Simulation summary

Fe2BiCl, two-dimensional structure
functional: DFT (PBE)
remark: doubtful
work function: 4.39 eV